{"compound": "H loss from SiH3N(C(CH3)(NCH(CH3)2))(CH(CH3)2)* to give SiH2N(C(CH3)(NCH(CH3)2))(CH(CH3)2)* + H* on CoSi2(110) (Co/Si-terminated)", "method": "RPBE//rev-vdW-DF2", "remark": "it probably has a faster way to split; the top lies below the separated reactants or products", "transition-state energy referenced to the vapor-phase reactant [eV]": 1.29}
{"compound": "K substituted at the Ti position in non-crystalline TiN", "system": "averaged over the different sites", "method": "DFT-r2SCAN", "remark": "a learned potential made the glass", "Q_B(K) [e]": 0.69, "V_B(K) [Å³]": 14.3, "atomic magnetic moment of K [μB]": 0, "nearest-neighbour distance from K [Å]": 2.40}
{"compound": "reaction tmm* → CH2C(CH)CH2* + H* on Al/Cu-terminated η2-CuAl(001) (axes b < c < a)", "system": "tmm: trimethylenemethane", "method": "RPBE//rev-vdW-DF2", "remark": "not checked against measurements", "ΔE_rxn (species adsorbed separately) [eV]": 1.03}
{"compound": "amorphous Ga-Zn oxide (Ga:Zn = 5:1)", "system": "Ga atom (bonded to 4 O; 3.94 Å from the defect) (the higher in shift of 2 such) at an O vacancy (charge +2; the missing O was bonded to 3 Ga; nearest metals Ga at 2.1 Å, Ga at 2.6 Å, Ga at 2.7 Å, Ga at 2.9 Å and Ga at 3.8 Å)", "method": "DFT-r2SCAN", "remark": "not checked against measurements; a learned potential made the glass; includes a lasting rearrangement of the glass; without the cell's charged background, about 0.2 eV higher per unit of positive charge; with the core hole its sign may differ", "Ga 1s XPS binding energy shift (initial-state approximation) referenced to the mean of all Ga sites in the defect-free film [eV]": 0.44, "initial-state gallium 1s core-electron binding energy minus that of the same atom without the defect [eV]": 0.09}
{"compound": "Pca2_1 Hf0.5Zr0.5O2 (111) slab in vacuum (6 cation layers)", "system": "polar axis c, Hf and Zr in alternate planes, with 1 × (OH⁻ added on the positive face and H⁺ added on the negative face), doped with 1 La for Hf and 1 interstitial H per 45 Å² cell, dopants in the middle layers", "method": "r²SCAN+rVV10", "remark": "not checked against measurements; sensitive to the arrangement of H; the k-mesh can miss a band edge", "ionization energy (IE) of the surface toward which the polarization points [eV]": 6.57, "E_vac − E_VBM at the negative polar surface [eV]": 6.15, "electron affinity (EA) on the face with positive polarisation charge [eV]": 2.36, "electron affinity of the negative polar surface [eV]": 1.94, "computed band gap (counting any surface states) [eV]": 4.2}
{"compound": "hydroxylated monoclinic HfO2(-111) surface (2.3 terminal OH/nm², 2.3 bridging OH/nm²)", "system": "surface Hf atom (bonded to 6 O, and to Cl of the adsorbate; 1.9 Å below the adsorbate-free surface's top heavy atom; one of 2 alike) beside reacted PCl3 (split into Cl2P (on Hf and O) and Cl (on Hf)), adsorbate coverage of 0.76 per nm²", "method": "r²SCAN+rVV10", "remark": "other products may be lower", "minimum bond distance r_min(Hf–O) [Å]": 2.02, "largest bonded Hf–O distance [Å]": 2.25, "d(Hf–Cl_ads) [Å]": 2.82}
{"compound": "bare Si0.5Ge0.5(100), with buckled dimers (p(2×2))", "system": "N atom (bonded to H and 2 C, and to Si of the surface) of intact adsorbed HNMe2, coverage 0.82 per nm²", "method": "PBEsol ΔSCF on r²SCAN+rVV10 geometries", "remark": "not checked against measurements; one random arrangement of the alloy", "N 1s XPS binding-energy shift relative to N bonded to H and 2 C in HNMe2 vapour [eV]": 1.16}
{"compound": "alpha-Al2O3", "system": "C_{O}–Cu_{i} pair, charge 0, spin 1/2, about C1 symmetry, nucleus: Al with 5 O at 1.87 to 2.04 Å and 1 C at 1.97 Å, 3.55 Å from the atom with the most spin", "method": "DD-PBE0 on HSE06 geometries", "quadrupole coupling constant C_Q(²⁷Al) [MHz]": -13.5, "integrated spin magnetization in the atom's Voronoi volume [electrons]": 0.019}
{"compound": "C", "space_group": "Fd-3m", "system": "W_{C} center, charge +1, spin 1/2, about D2d symmetry, nucleus: C with 4 C at 1.52 to 1.55 Å, 3.94 Å from the atom with the most spin, mean of 8 alike", "method": "r²SCAN on HSE06 geometries", "remark": "in a test radical the isotropic part was over 25% off the all-electron value", "A_iso(¹³C) [MHz]": 2.37, "dipolar ¹³C hyperfine coupling constant T (A∥ = a_iso + 2T) [MHz]": 0.59}
{"compound": "ZnF2(110) with one added ZnF2 unit", "system": "ligand transfer F* + SiHCl(CH3)2 → Cl* + SiHF(CH3)2, which hands Cl to the added Zn atom (originally bonded to 5 F), A = 1.65 nm² per surface cell", "method": "RPBE//r²SCAN+rVV10", "remark": "r2SCAN+rVV10 missed its lab check on barriers", "activation barrier relative to the adsorbed state [eV]": 0.89, "E_TS − E_separated reactants [eV]": 0.42, "reverse activation energy from the adsorbed products [eV]": 1.16}
{"compound": "HfO2 + 6.25 at.% La (cation basis), orthorhombic Pbca, antipolar, with 1.56% of O sites empty to balance the dopant charge", "system": "polar-phase (001) in-plane lattice, ε_∥ = +1%, this phase in its lowest-energy epitaxial orientation, single quasirandom Hf30La2O63 supercell", "method": "r²SCAN+rVV10", "remark": "not checked against measurements", "smallest of the three pseudocubic lattice parameters [Å]": 4.990, "intermediate pseudo-cubic cell parameter [Å]": 5.094, "longest pseudocubic lattice parameter [Å]": 5.316}
{"compound": "vapor-phase ligand metathesis of SnHCl3 with SiH4 giving SnH2Cl2 and SiH3Cl", "method": "CCSD(T)//ωB97X-D3(BJ)", "remark": "not checked against measurements; its basis overbinds saddles with such heavy atoms, so the barrier is probably too low", "activation enthalpy ΔH‡ at 298 K for the singlet pathway from isolated reactants [kJ/mol]": 144.8}
{"compound": "reaction Ir(C2H4)2(Cp)* + O* → Ir(cyclo[CCHCHCHCH])(C2H4)2* + OH* on Ir(100)", "method": "r²SCAN+rVV10//rev-vdW-DF2", "remark": "this method puts whole depositions too far uphill; an adsorbate's ring lies on the surface, and has nearly left its metal", "ΔE_rxn (species adsorbed separately) [eV]": -3.83}
{"compound": "vapor-phase conversion of Ni(CH2CHCH2)2 and SiH3N(CH3)2 into Ni(CH2CHCH2)(N(CH3)2) and SiH3CH2CHCH2 via exchange of ligands", "method": "PW6B95-D3(BJ)//ωB97X-D3(BJ)", "remark": "not checked against measurements", "298 K enthalpy of the transition structure for elementary step 1 of 2 on the singlet PES relative to infinitely separated reactants [kJ/mol]": 117.1}
{"compound": "a-InZnO (In:Zn = 5:1)", "system": "O atom (neighbours In at 1.99 Å (which has 4 O), In at 2.15 Å (5 O), In at 2.21 Å (5 O); 1.94 Å from the defect) at an O vacancy (charge +2; the missing O was bonded to 3 In; nearest metals In at 1.9 Å, In at 2.0 Å, In at 2.2 Å, In at 3.7 Å and In at 3.9 Å)", "method": "HSE06 on r²SCAN geometries", "remark": "such values missed their lab check; a learned potential made the glass", "¹⁷O quadrupole coupling constant (C_Q) [MHz]": 6.99, "asymmetry parameter η of the electric field gradient tensor": 0.15}
{"compound": "Cu", "space_group": "Fm-3m", "system": "vacancy-mediated migration of Sc, Cu-site substitutional–vacancy pair, vacancy also on the Cu site", "method": "DFT-r2SCAN", "Bader charge of Sc in the lowest-energy configuration [e]": 1.55, "magnetic moment of Sc in the lowest-energy state [μB]": 0, "relaxation volume in the lowest-energy state [Å³]": 5.0, "shortest Sc-Cu distance in the lowest-energy state [Å]": 2.55}